DFT results

Compound & Space group & System & Functional & Remark & Result \\
\hline
Li5Ni3N3 & P-62m & r2SCAN structure & HSE06 hybrid DFT & - & ρ₀λ product along a (constant mean free path approximation) 219 ×10⁻¹⁶ Ω m²; c-axis ρ₀λ figure of merit in the constant-mean-free-path approximation 3.97 ×10⁻¹⁶ Ω m²; resistivity times electron mean free path (same λ for all states, from the directional mean of the conductivity) 11.5 ×10⁻¹⁶ Ω m² \\
near-interfacial As-centered dangling bond (back-bond atoms: 2 Ga) in Al$_2$O$_3$-covered, As-terminated GaAs(001) & - & 0.7 Å into the GaAs from interface 1, the upper As-terminated (001) face of GaAs against Al2O3, total charge 0, reaction: As• + H2 → As-H + H & r²SCAN+rVV10 & one path at one site in one model; a route with other bond changes is lower; the released atom ends up bonded, not free; not checked against measurements & forward energy barrier 0.46 eV \\
H absorbed interstitially just under the Si-terminated CoSi$_2$(111) surface & - & H adlayer at 10.1 at./nm² (5 at./cell), most weakly held atom buried at its energetically preferred site 2.58–5.16 Å down, rest of the layer still on the surface & rev-vdW-DF2 & - & Δz of H from the topmost clean-surface atoms (positive outward) -4.66 Å; r(H–nearest Co) 1.48 Å; shortest distance from this hydrogen atom to another hydrogen atom of the layer 5.90 Å; atoms-in-molecules (AIM) charge of hydrogen -0.27 e \\
oxygen vacancy near the a-HfO$_2$/a-InGaZn$_4$O$_7$ interface & - & mixed Ga/Zn coordination (1 Ga, 3 Zn), 2.9 Å inside a-InGaZn$_4$O$_7$ from interface 2, E$_F$ at the top of the a-InGaZn$_4$O$_7$ valence band, μ set by molecular O$_2$ & r2SCAN meta-GGA & one site in one model; not checked against measurements & ΔH$_f$ (q = 0) 3.87 eV \\
Σ7 (21-30)[0001] symmetric tilt grain boundary in AlB2-type TiB2 & - & - & r2SCAN meta-GGA & not checked against measurements & Griffith work of fracture to the crystal's plain, relaxed surfaces 5.79 J/m²; bulk cleavage energy on the grain boundary planes 8.59 J/m² \\
rutile SnO$_2$ & - & H$_{\mathrm{O}}$ defect, defect charge +1, concentration 1e20 cm⁻³, carrier-phonon scattering not included & HSE06 (partly with r²SCAN force constants) + T-matrix and Boltzmann transport & the same calculation in r2SCAN missed its lab check on dopants that give free carriers; the defect's scattering is probably a little low & κ$_L$ (⊥ c, 300 K) 26.4 W/(m K); c-axis lattice thermal conductivity κ$_L$ at room temperature 40.6 W/(m K) \\
bare Mo(110) slab & - & C atom (bonded to 2 H and C, and to 2 Mo of the surface) of intact adsorbed C2H4, 0.89 nm⁻² coverage & r²SCAN on r²SCAN+rVV10 geometries & at best metastable, as a reacted form is lower & Q$_{Bader}$ of C (ground state) -0.43 e; final-state partial charge on C from Bader analysis, including the charge of the core hole -1.21 e; Bader electron gain ΔN of the adsorbate in response to core ionization (overestimates the transferred charge) 0.70 \\
α-quartz SiO$_2$ & - & nearest-neighbor Ge$_{\mathrm{Si}}$–C$_{\mathrm{O}}$ pair, charge -1, spin 1/2, about C1 symmetry, nucleus: O with 2 Si at 1.59 to 1.63 Å, 2.76 Å from the atom with the most spin & HSE06 hybrid DFT & - & isotropic ¹⁷O hyperfine constant A$_{iso}$ -6.61 MHz; axial component of the ¹⁷O hyperfine tensor, (A∥ − A$_{iso}$)/2 -1.33 MHz; ¹⁷O nuclear quadrupole coupling e²Qq/h -5.15 MHz; quadrupolar asymmetry parameter η$_Q$ 0.32; integrated spin magnetization in the atom's Voronoi volume 0.008 electrons; atomic s spin population ρ$_s$ (PAW sphere) 0.001 electrons \\